Computed values

| formula | symmetry | case | functional | S at carrier concentration 1e+18 cm⁻³ and T = 600 K [μV K⁻¹] | S at carrier concentration 1e+19 cm⁻³ and T = 600 K [μV K⁻¹] | S at carrier concentration 1e+20 cm⁻³ and T = 600 K [μV K⁻¹] | S at carrier concentration 1e+21 cm⁻³ and T = 600 K [μV K⁻¹] |
|---|---|---|---|---|---|---|---|
| In4GeS3 | I4/mmm | electrons | HSE06 with spin–orbit coupling | -5 | -5 | -5 | -3 |